First-principles data

Fe3C (triiron carbide) in R-3c, rhombohedral | r2SCAN | electronic density of states near the Fermi level (within about 0.4 eV): 0.577 states/eV per atom | spin polarisation near the Fermi level: -54.24 % | highest spin moment of any atom: 2.341 μ_B
Mn6IrCo in P-6m2, Zn substituting for Co, 1 in 6 | HSE06 | electronic density of states near the Fermi level (within about 0.4 eV): 0.663 states/eV per atom
ZrSi2 in C2/c, Ga substituting for Si (next to 2 Si and 6 Zr), 1 in 20 | LDA | electronic density of states near the Fermi level (within about 0.4 eV): 0.235 states/eV per atom
Ta3W4N7 in P-6m2, C substituting for N (site 4 of 4), 14.3% C | rev-vdW-DF2 | electronic density of states near the Fermi level (within about 0.4 eV): 0.334 states/eV per atom
TiV5W2 in I4/mmm, tetragonal, Hf substituting for Ti, 1 in every 4 substituted | PBEsol | electronic density of states near the Fermi level (within about 0.4 eV): 1.378 states/eV per atom
Sc3Ir2Zn in P4/mmm, tetragonal, neutral Ir antisite on the Sc site (14-fold site), 24-atom host supercell | r2SCAN+SOC | electronic density of states near the Fermi level (within about 0.4 eV): 0.396 states/eV per atom
HfNb11 in C2/m, monoclinic | HSE06 | electronic density of states near the Fermi level (within about 0.4 eV): 1.168 states/eV per atom
HfNbAu in P4/nmm, tetragonal | r2SCAN-L | electronic density of states near the Fermi level (within about 0.4 eV): 0.777 states/eV per atom
Sc4ZrCu in P4/mmm, tetragonal, Zn substituting for Cu, 1 in every 4 substituted | PBEsol | electronic density of states near the Fermi level (within about 0.4 eV): 1.336 states/eV per atom
La3Ir7Pt2 in C2/m, monoclinic, Hf substituting for La (16-fold site), 1 in every 9 substituted | optB88-vdW | electronic density of states near the Fermi level (within about 0.4 eV): 0.782 states/eV per atom
Nb5Te4 in I4/m, tetragonal | optB86b-vdW | electronic density of states near the Fermi level (within about 0.4 eV): 0.655 states/eV per atom
La2Ni4GaSi3 in P-4m2, tetragonal, neutral Si-site vacancy (4-fold site), 30-atom host supercell | PBEsol | electronic density of states near the Fermi level (within about 0.4 eV): 0.774 states/eV per atom
LaYSeS in R3m, rhombohedral, neutral S-site vacancy, 28-atom host supercell | r2SCAN+SOC | electronic density of states near the Fermi level (within about 0.4 eV): 0.505 states/eV per atom
Nb3Ru5B2 in P4/mbm, tetragonal | HSE06 | electronic density of states near the Fermi level (within about 0.4 eV): 0.147 states/eV per atom
YNi11Si in C2/m, monoclinic | HSE06 | electronic density of states near the Fermi level (within about 0.4 eV): 0.288 states/eV per atom | spin polarisation near the Fermi level: -6.66 % | highest spin moment of any atom: 1.036 μ_B
Pt5Ni3Cu8 in C2/m, monoclinic | optB88-vdW | electronic density of states near the Fermi level (within about 0.4 eV): 0.767 states/eV per atom
TaNbFe2B2 in Amm2, neutral B vacancy (site 1 of 2), 30-atom cell | r2SCAN | electronic density of states near the Fermi level (within about 0.4 eV): 0.442 states/eV per atom | spin polarisation near the Fermi level: -17.64 % | net spin magnetisation per cell: 21.29 μ_B | highest spin moment of any atom: 2.679 μ_B
Rh3CuAl2 in P4/mmm, tetragonal, neutral Cu-site vacancy, 24-atom host supercell | HLE17 | electronic density of states near the Fermi level (within about 0.4 eV): 0.507 states/eV per atom
W2B (tungsten hemiboride) in I4/mcm, tetragonal, O substituting for B, 12.5% O doping | HISS | electronic density of states near the Fermi level (within about 0.4 eV): 0.444 states/eV per atom
La3Rh2C2N3 in I4/mmm, tetragonal | optPBE-vdW | electronic density of states near the Fermi level (within about 0.4 eV): 0.294 states/eV per atom
Ba4SnP in P4/mmm, neutral P-on-Sn antisite, 24-atom cell | optB88-vdW | electronic density of states near the Fermi level (within about 0.4 eV): 0.615 states/eV per atom
ordered ZrTiGe0.5Si0.5 in P4mm, tetragonal, Ga substituting for Si, 1 in every 4 substituted | r2SCAN | electronic density of states near the Fermi level (within about 0.4 eV): 0.815 states/eV per atom
NiZrP2 in P4/nmm, tetragonal, S substituting for P (8-fold site), 1 in every 16 substituted | LDA | electronic density of states near the Fermi level (within about 0.4 eV): 0.496 states/eV per atom
TaSnS3Se in P3m1, Ga substituting for Sn, 1 in 4 | HSE06+D3(BJ) | electronic density of states near the Fermi level (within about 0.4 eV): 0.218 states/eV per atom